DFT results

## Si(100)-(2×1), with one Cl on each dimer atom, one impact of a neutral 75 eV Ar atom, incident along the normal, on a line that passes 1.91 Å from Si 1.2 Å below the top and 0.14 Å from Si 2.5 Å below the top, slab at 0 K
RPBE molecular dynamics results
remark: not checked against measurements; one trajectory, not a mean
max. Ar depth relative to the highest host atom (positive below, negative above): 4.05 Å
maximum recoil energy of any slab atom: 60.81 eV

## β-Si3N4(0001) slab with 6.0 F atoms and 6.0 NH groups per nm², one impact of a neutral 50 eV Ar atom, incident along the normal, on a line that passes 0.15 Å from H 0.7 Å above the top and 0.52 Å from N 0.2 Å below the top, slab at 0 K
r²SCAN molecular dynamics results
remark: one trajectory, not a mean
max. Ar depth relative to the highest host atom (positive below, negative above): 1.03 Å
minimum projectile–F distance along the trajectory: 2.13 Å
minimum projectile–H distance along the trajectory: 1.26 Å
minimum projectile–N distance along the trajectory: 1.62 Å
minimum projectile–Si distance along the trajectory: 1.87 Å
highest recoil energy among the slab's silicon atoms: 2.39 eV

## bare Mo(110) surface, one impact of a neutral 50 eV Ar atom, incident along the normal, aimed at a point 0.1 Å from the highest Mo atom, on a line that passes 0.10 Å from Mo at the top and 1.47 Å from Mo 2.1 Å below the top, slab at 0 K
r²SCAN molecular dynamics results
remark: one trajectory, not a mean
max. Ar depth relative to the highest host atom (positive below, negative above): -1.20 Å
minimum projectile–Mo distance along the trajectory: 1.34 Å
highest recoil energy among the slab's molybdenum atoms: 34.86 eV